First-principles data

C32H32N2 [P-1] by r2SCAN+rVV10 shifted to the HSE06 gap -> principal index of refraction at λ = 589 nm with vibration direction 50° from c 1.76, real part of the refractive index at 589 nm with the electric field 22° off the a axis 1.90, principal index of refraction at λ = 589 nm with vibration direction 42° from c 2.17
Ba2YCoO5 [P21] by r2SCAN+U -> hole effective mass at 14° from the normal to the ab plane 18 m0, b-axis hole effective mass 30 m0, hole band mass in a direction inclined at 14° to [100] 33 m0
tetragonal Ag$_{2}$AlAsSe$_{4}$ [I$\bar{4}$, tetragonal] by r2SCAN+rVV10 -> density of states effective mass for electrons 1.2 m0, effective DOS N$_{c}$ (T = 300 K) 3.3e+19 cm⁻³, CB1–CB2 separation 0.44 eV, hole effective mass 0.67 m0, hole DOS effective mass 1.6 m0, effective density of states in the valence band at 300 K 5.3e+19 cm⁻³
orthorhombic CeS$_{3}$ [Cmcm, orthorhombic] by r2SCAN+rVV10 -> E above hull 6 meV atom⁻¹, E$_{coh}$ 4.95 eV per atom, density ρ 3.94 g/cc
orthorhombic TaV$_{6}$W$_{5}$ [Immm, orthorhombic] by DFT-r2SCAN -> color coordinate L* 79, CIELAB a* 0.00, CIELAB b* (+ yellow, − blue) 0.00, CIELAB chroma 0.00
trigonal TlFeW$_{2}$O$_{8}$ [P$\bar{3}$m1, trigonal] by r2SCAN+U shifted to the HSE06 gap -> n$_{o}$(589 nm) 1.99, index of refraction along c at a wavelength of 589 nm 2.02
orthorhombic Ge$_{2}$IF$_{3}$ [C222$_{1}$, orthorhombic] by r2SCAN+rVV10 -> m$_{h}$* along c 0.95 m0, hole effective mass along a 1.1 m0, b-axis hole effective mass 3.5 m0
Ta3Ga [I-4] by DFT-r2SCAN -> ρ × λ (worst axis) 31.2 ×10⁻¹⁶ Ω m²
Mg2InNbN4 [Pmn21] by DFT-r2SCAN -> modulus of rigidity 58.7 GPa, Young's modulus 154 GPa, negative ratio of transverse to axial strain 0.31, density ρ 4.73 g/cc, bulk modulus under hydrostatic loading 134 GPa, universal anisotropy factor A$_{U}$ 0.07
Ag2Ni(BO3)2 [C2/m] by r2SCAN+U -> b-axis hole effective mass 0.87 m0, hole effective mass along a 2.5 m0, out-of-plane hole effective mass (⊥ ab) 34 m0
rhombohedral ordered Rb₀.₂₅K₀.₇₅NO₃ [R32] by DFT-r2SCAN -> valence-band hole effective mass within the ab plane 25 m0
Li4PmTm3Se8 [R-3m] by r2SCAN shifted to the HSE06 gap (remark: 4f levels left out) -> calculated absorption onset relative to the band gap 1.05 eV, absorption threshold for vertical transitions at α = 10 μm⁻¹ 3.54 eV, α$_{dir}$(589 nm) 0.00 per μm, ideal PCE at 0.5 μm absorber thickness (direct transitions only) 3.2 %
Hf2VFe5B2 [P4/mbm] by DFT-r2SCAN -> enthalpy of formation -0.28 eV per atom
monoclinic Li$_{2}$AgNpO$_{6}$ [C2/m, monoclinic] by r2SCAN shifted to the HSE06 gap (remark: Its Ag is formally divalent, but has no moment here. Opposed spins weren't tried, and may lie lower and have a far wider gap, so this state and its values may be false) -> calculated absorption onset relative to the band gap 0.30 eV, absorption threshold for vertical transitions at α = 10 μm⁻¹ 2.81 eV, α$_{dir}$(589 nm) 2.0 per μm, ideal PCE at 0.5 μm absorber thickness (direct transitions only) 18.6 %
orthorhombic MgSn$_{2}$Te$_{3}$ [Fddd, orthorhombic] by r2SCAN+rVV10 -> V/N 30.0 Å³/atom
orthorhombic Ba$_{2}$AgZn$_{3}$ [Fmmm, orthorhombic] by DFT-r2SCAN -> nearest-neighbour Zn–Zn distance 2.62 Å, distance between the nearest silver and zinc atoms 2.72 Å, distance between the nearest barium and silver atoms 3.49 Å
tetragonal Sr$_{2}$Pt$_{4}$Zn$_{3}$Si [P$\bar{4}$m2, tetragonal] by DFT-r2SCAN -> V/N 19.2 Å³/atom
tetragonal La$_{2}$Pd$_{4}$ZnSi$_{3}$ [P$\bar{4}$m2, tetragonal] by DFT-r2SCAN -> real part ε$_{1}$ of the complex permittivity for 633 nm light -1.9, imaginary part of the dielectric constant at a wavelength of 633 nm 13
monoclinic ScMn$_{2}$Pd$_{8}$ [C2/m, monoclinic] by DFT-r2SCAN -> absolute value of the nuclear quadrupole coupling constant of manganese 11.5 MHz, frequency of the uppermost Mn NQR line 3.39 MHz
monoclinic (H$_{3}$O)Al(H$_{5}$O$_{2}$)F$_{5}$·2H$_{2}$O [Pc, monoclinic] by r2SCAN+rVV10 -> elastic stiffness C11 71.5 GPa, elastic stiffness C12 18.4 GPa, elastic stiffness C13 17.9 GPa, elastic stiffness C22 81.3 GPa, elastic stiffness C23 22.1 GPa, elastic stiffness C33 62.3 GPa
MgRh6Zn [C2/m] by DFT-r2SCAN -> volume-normalised absorption cross-section of a small spherical particle in water over 400–700 nm 9.1 μm²/μm³, volume-normalised absorption cross-section of a small spherical particle in water over 700–1350 nm 2.6 μm²/μm³
orthorhombic CuAgIn$_{2}$ [Imm2, orthorhombic] by DFT-r2SCAN -> V/N 19.6 Å³/atom
orthorhombic Sc$_{2}$RuPtGa$_{4}$ [Amm2, orthorhombic] by DFT-r2SCAN -> N(E$_{F}$) including spin-orbit coupling 0.60 per eV per atom
La4RhPSe2 [P2/m] by r2SCAN+rVV10 -> unscreened Drude plasma energy 2.23 eV, lowest principal unscreened plasma frequency 1.43 eV, energy of the lowest-lying plasmon 11.69 eV, opaque-surface solar absorptance α$_{sol}$ 65 %, visible light transmission (VLT) through a 10 nm film 44 %, hyperbolic window width 0.00 eV
trigonal Li$_{3}$CeP$_{2}$ [P$\bar{3}$m1, trigonal] by DFT-HSE06 -> calculated band gap 0.96 eV
godlevskite (Ni$_{9}$S$_{8}$) by DFT-r2SCAN -> average Ni Bader charge 0.53 e, average S Bader charge -0.60 e
SrAu2Sn [Pnma] by DFT-r2SCAN -> V/N 25.0 Å³/atom
monoclinic Mg$_{5}$Pt$_{2}$Ga$_{5}$ [C2/m, monoclinic] by DFT-r2SCAN -> unscreened Drude plasma energy 5.41 eV, lowest principal unscreened plasma frequency 4.72 eV, energy of the lowest-lying plasmon 14.23 eV, localized surface plasmon resonance quality factor −ε$_{1}$/ε$_{2}$ at 633 nm 0.64, opaque-surface solar absorptance α$_{sol}$ 29 %, visible light transmission (VLT) through a 10 nm film 20 %
K4Sc3PaS8 [R-3m] by DFT-r2SCAN -> distance between the nearest scandium and sulfur atoms 2.65 Å, distance between the nearest protactinium and sulfur atoms 2.74 Å, distance between the nearest potassium and sulfur atoms 3.09 Å
RbBaUSe4 [I4mm] by DFT-HSE06 -> calculated band gap 1.55 eV
monoclinic CaMn$_{2}$O$_{4}$ [P2$_{1}$/m, monoclinic] by r2SCAN+U shifted to the HSE06 gap -> refractive index n (λ → ∞) 1.99, electronic contribution to the dielectric constant 3.96, real part of the complex refractive index at 589 nm 2.05, long-wavelength refractive-index anisotropy 0.252, birefringence Δn at 589 nm 0.280, constringence 24; vs experiment: CaMn2O4 (marokite, Pbcm): refractive index = 2.42 (single crystal, at 589 nm, middle principal value, approximate value)
tetragonal NaMnInCl$_{6}$ [P4$_{2}$nm, tetragonal] by r2SCAN+U+rVV10 -> absolute value of the nuclear quadrupole coupling constant of manganese 7.20 MHz, frequency of the uppermost Mn NQR line 2.00 MHz, principal component of the electric field gradient at the indium site -2.21 ×10²¹ V/m², EFG asymmetry parameter η at the In site 0.77, absolute value of the nuclear quadrupole coupling constant of indium 41.2 MHz, frequency of the uppermost In NQR line 6.53 MHz